Calculated properties

bare Mo(110), Zr atom (bonded to 4 N) of intact adsorbed Zr(NMe2)4, coverage 0.89 per nm² by r²SCAN ΔSCF on r²SCAN+rVV10 geometries (remark: its lab check passed, but had no case like this; its calibration, in a metal, may not carry over; less sure for a transition metal in a compound) → Zr 3d5/2 core-level binding energy relative to E_F (calibrated against one experimental peak) 179.81 eV
amorphous In-Ga oxide (In:Ga = 1:5), O atom (bonded to 2 In and 1 Ga; 3.55 Å from the defect) at interstitial H (charge +1; as a hydroxyl; nearest metals In at 2.4 Å, Ga at 2.5 Å, In at 2.6 Å, Ga at 3.0 Å and Ga at 3.4 Å) by HSE06 on r²SCAN geometries (remark: such values missed their lab check; a learned potential made the glass) → oxygen-17 quadrupolar coupling C_Q 5.65 MHz
a-SiO2 slab with 4.1 surface OH per nm², MoCl5 adsorbed on a full inhibitor layer of (tert-butyl)(dimethylamino)dimethylsilane (bound by SiMe2(tBu)(NMe2) + H* → SiC6H15* + C2H7N; 2.1 per nm²), 1.45 nm² surface unit cell, gas-phase pressure of 10 Pa by transition-state theory on HSE06-D3(BJ)//r²SCAN+rVV10 (remark: not checked against measurements; one patch of a glass that a learned potential made; the slab has a lower form; with estimated vibrations) → lg θ_eq for molecular adsorption at 400 °C, with no reactions considered -7.1
gas-phase protolysis WH2Cp2 + HI → WHCp2I + H2 by ωB97X-D3(BJ) → r_W–I (new bond in product 1) 2.77 Å, Mayer bond index for the W-I bond formed in the first product 0.82, Hirshfeld atomic charge of tungsten in product 1 0.23 e, bond length d_H-H (new bond in product 2) 0.76 Å, Mayer BO (new H-H bond, product 2) 1.00